| Compound | Space group | Theory | Superconducting temperature by isotropic Eliashberg theory in r2SCAN [K] |
|---|---|---|---|
| SiB4As3 | P-43m | isotropic Eliashberg theory in r2SCAN | 0.9 |
| Pd3BiTe | R3 | isotropic Eliashberg theory in r2SCAN | 0.6 |
| Ti5NbC6 | C2/m | isotropic Eliashberg theory in r2SCAN | 0.1 |
| La6Ir2O | P21/c | isotropic Eliashberg theory in r2SCAN | 1.0 |